First-principles data

With PBEsol, we obtain for the band of the Si-O stretch of OH bonded to La and Si (one mode per cell) at the reacting site after the step La-O-H* + Hf(NMe2)4 → La-O-Hf(NMe2)3* + HNMe2 (earlier: LaCp3 binds at O-H and loses Cp as CpH, then H2O replaces the grafted group's Cp with OH, releasing CpH (twice)) on hydroxylated α-cristobalite SiO2(101) (single silanols, 4.9 OH/nm²) (cell covering 1.6 square nanometres) (remark: not checked against measurements; another conformer than in r2SCAN+rVV10; other bonds also changed, which the equation doesn't show; the product may have lower forms) an infrared intensity (per cell, field normal to the surface) of 22 km/mol.